First-principles data

| Formula | Space group | Case | Functional | CBM depth below vacuum [eV] |
|---|---|---|---|---|
| NaIO3 | Pnma | (100) surface, 12.8 Å film | DFT-LDA | 3.59 |
| nickel disulphide | No. 14 | freestanding sheet, 2 layers | vdW-DF3-opt2 | 4.82 |